First-principles data

Crystal  Case  Theory  Remark  Result
gaseous Zn(MeCp)2  name: bis(methylcyclopentadienyl)zinc  r2SCAN-D4//ωB97X-D3(BJ)  not checked against measurements  vertical IP 7.12 eV; AIE 6.92 eV; EA (adiabatic, to the rearranged anion) 0.55 eV; VDE (rearranged anion) 1.86 eV
gaseous PbF2  name: lead difluoride  PBE0-D3(BJ)//ωB97X-D3(BJ)  not checked against measurements  vertical IP 11.49 eV; AIE 11.27 eV; E(neutral) − E(anion) with both at the neutral equilibrium geometry 1.14 eV; EA (adiabatic) 1.29 eV; VDE of the anion 1.45 eV
gaseous InH2(OiPr)  name: dihydrido(isopropoxo)indium  r2SCAN-D4//ωB97X-D3(BJ)  not checked against measurements  vertical IP 9.13 eV; AIE 8.36 eV; E(neutral) − E(anion) with both at the neutral equilibrium geometry 0.28 eV; EA (adiabatic) 0.85 eV; VDE of the anion 1.61 eV
gaseous Cu(PH3)  name: (phosphine)copper  B2GP-PLYP-D3(BJ)//ωB97X-D3(BJ)  not checked against measurements  vertical IP 5.87 eV; AIE 5.79 eV; E(neutral) − E(anion) with both at the neutral equilibrium geometry 0.33 eV; adiabatic electron affinity (optimised anion fragmented but still loosely held together) 0.73 eV; anion VDE (anion is a weakly bound complex of fragments) 1.19 eV
gaseous SeH(iPr)  name: hydrido(isopropyl)selenium  B2GP-PLYP-D3(BJ)//ωB97X-D3(BJ)  -  vertical IP 8.66 eV
gaseous CHBr2  name: dibromomethyl radical  PBE0-D3(BJ)//ωB97X-D3(BJ)  not checked against measurements  vertical IP 8.37 eV; E(neutral) − E(anion) with both at the neutral equilibrium geometry 0.52 eV; EA (adiabatic) 1.53 eV; VDE of the anion 2.57 eV
gaseous CaH2  name: calcium dihydride  ωB97M-V//ωB97X-D3(BJ)  not checked against measurements  vertical IP 8.19 eV; IE_ad (rearranged cation structure) 6.11 eV; E(neutral) − E(anion) with both at the neutral equilibrium geometry 0.07 eV; EA (adiabatic) 0.44 eV; VDE of the anion 0.60 eV
gaseous MoCpMe(CO)3  name: tricarbonyl(cyclopentadienyl)(methyl)molybdenum  PBE0-D3(BJ)//ωB97X-D3(BJ)  not checked against measurements  vertical IP 7.75 eV; AIE 7.42 eV; EA (adiabatic, to the rearranged anion) 0.96 eV; VDE (rearranged anion) 2.64 eV
gaseous IrCp(PF3)  name: (cyclopentadienyl)(trifluorophosphine)iridium  B2GP-PLYP-D3(BJ)//ωB97X-D3(BJ)  not checked against measurements; a ground state's spin is unsure  vertical IP 7.20 eV; AIE 6.85 eV; E(neutral) − E(anion) with both at the neutral equilibrium geometry 1.55 eV; EA (adiabatic) 1.96 eV
gaseous AlF2I  name: difluoroiodoaluminium  B2GP-PLYP-D3(BJ)//ωB97X-D3(BJ)  -  vertical IP 10.53 eV; AIE 10.13 eV
gaseous ScCl2(SH)  name: dichloro(sulfanyl)scandium  r2SCAN-D4//ωB97X-D3(BJ)  not checked against measurements  vertical IP 10.17 eV; AIE 9.47 eV; E(neutral) − E(anion) with both at the neutral equilibrium geometry 1.45 eV; EA (adiabatic) 1.68 eV; VDE of the anion 1.90 eV
gaseous Zn(CF3)  name: (trifluoromethyl)zinc  PBE0-D3(BJ)//ωB97X-D3(BJ)  not checked against measurements  vertical IP 8.50 eV; AIE 8.17 eV; E(neutral) − E(anion) with both at the neutral equilibrium geometry 1.41 eV; EA (adiabatic) 1.64 eV; VDE of the anion 1.99 eV